Simulation summary

Q: What does RPBE//rev-vdW-DF2 give for the SiH2I2/TiSi(210) adsorption system (Si-terminated surface, crystal axes chosen so that b < c < a) (remark: the same calculation in rev-vdW-DF2 missed its lab check; some starts fell apart, so it may be short-lived)?
A: The adsorbate binding energy (negative = attractive) is -0.77 eV and the energy of formation from HI(g), SiH4(g) and H2(g) is -1.99 eV.

Task: estimate the RPA@PBEsol//r2SCAN+rVV10 result for acetylacetone in its enol form on bare W(110) (coverage 0.88 per nm², intact) (remark: not checked against measurements; the RPA's k-mesh may be too coarse).
Answer: electronic adsorption energy ΔE_ads, exothermic negative -2.45 eV

Q: What does r2SCAN+rVV10 in VASP give for W(CO)6 adsorbed on chlorinated monoclinic HfO2(-111), with 2.3 terminal Cl and 6.9 bridging Cl per nm² (coverage 0.76 per nm², intact) (remark: not checked against measurements)?
A: The electronic adsorption energy ΔE_ads, exothermic negative is -0.50 eV.

Q: What does RPBE//rev-vdW-DF2 give for CH3 adsorbed on Al/Ir-terminated IrAl(110) (remark: the same calculation in rev-vdW-DF2 missed its lab check)?
A: The adsorbate binding energy (negative = attractive) is -1.58 eV and the E_form using CH4 gas and H2 gas as references is 0.80 eV.

Q: What does rev-vdW-DF2//r2SCAN+rVV10 give for CoCp2 adsorbed on bare rutile SnO2(110) (coverage 0.78 per nm², intact) (remark: not checked against measurements; a self-trapped state could be lower; the gap nearly closes, so it's sensitive to the cell and method; depends on the slab's thickness)?
A: The electronic adsorption energy ΔE_ads, exothermic negative is -2.59 eV.

Task: estimate the RPBE//rev-vdW-DF2 result for a cyclo[CH2CH2CH2CHCH] adsorbate on C54-structured TiSi2(111) with Si termination (remark: the same calculation in rev-vdW-DF2 missed its lab check).
Answer: adsorbate binding energy (negative = attractive) 0.27 eV and E_form using CH4 gas and H2 gas as references 5.64 eV

Task: estimate the optB88-vdW//rev-vdW-DF2 result for CH3CHO on Rh(111) (remark: the same calculation in rev-vdW-DF2 missed its lab check; some starts fell apart, so it may be short-lived).
Answer: adsorbate binding energy (negative = attractive) -1.00 eV and energy of formation from CH4(g), H2O(g) and H2(g) 1.48 eV

Task: estimate the r2SCAN+rVV10 result for NO adsorbed on hydroxylated wurtzite ZnO(10-10), with 3.0 terminal OH, 3.0 bridging OH and 3.0 H2O per nm² (coverage 0.75 per nm², intact) (remark: not checked against measurements).
Answer: electronic adsorption energy ΔE_ads, exothermic negative -0.25 eV

Task: estimate the optB88-vdW//rev-vdW-DF2 result for CH3CH(CH3)CHC(CH3)CH3 on Ru(10-11) (remark: the same calculation in rev-vdW-DF2 missed its lab check).
Answer: adsorbate binding energy (negative = attractive) -1.47 eV and E_form using CH4 gas and H2 gas as references 3.57 eV

Q: What does HSE06-D3//r2SCAN+rVV10 give for SiMe3(OMe) adsorbed on amorphous SiO2 with 2.1 OSiMe3 and 2.1 OH per nm² (coverage 0.69 per nm², intact) (remark: not checked against measurements; one small patch, and a learned potential made the glass)?
A: The electronic adsorption energy ΔE_ads, exothermic negative is -0.90 eV.

Q: What does r2SCAN+rVV10//rev-vdW-DF2 give for IrF6* on F-precovered Ir(111), 5.8 F nm⁻² (1.03 nm² cell) (remark: the same calculation in rev-vdW-DF2 missed its lab check on clean surfaces)?
A: The adsorbate binding energy (negative = attractive) is -2.86 eV and the adsorption energy relative to that on the clean surface (positive = destabilized) is 0.05 eV.

Task: estimate the r2SCAN+rVV10 result for SbMe3 adsorbed on hydroxylated α-Al2O3(0001), with 15.3 bridging OH per nm² (coverage 0.73 per nm², intact) (remark: not checked against measurements).
Answer: electronic adsorption energy ΔE_ads, exothermic negative -0.57 eV

Task: estimate the vdW-DF2 result for Ta(OMe)5 adsorbed on bare Cu(111) (coverage 0.67 per nm², intact) (remark: the same calculation in r2SCAN+rVV10 missed its lab check; counts from the monomer, though the vapour can be largely dimers).
Answer: electronic adsorption energy ΔE_ads, exothermic negative -0.58 eV

Q: What does optB88-vdW//rev-vdW-DF2 give for CH3CCH on Al-terminated θ-CuAl2(001) (remark: the same calculation in rev-vdW-DF2 missed its lab check)?
A: The adsorbate binding energy (negative = attractive) is -2.25 eV and the E_form using CH4 gas and H2 gas as references is 2.52 eV.

Q: What does RPA@PBEsol//r2SCAN+rVV10 give for CO adsorbed on H-terminated Si(100)-(2×1) with one H per dimer atom (coverage 0.85 per nm², intact) (remark: not checked against measurements; at best metastable, as a reacted form is lower in r2SCAN+rVV10)?
A: The electronic adsorption energy ΔE_ads, exothermic negative is -0.05 eV.

Q: What does r2SCAN+rVV10 give for dicobalt hexacarbonyl tert-butylacetylene adsorbed on a free monolayer of h-BN (coverage 0.74 per nm², intact) (remark: not checked against measurements)?
A: The electronic adsorption energy ΔE_ads, exothermic negative is -0.72 eV.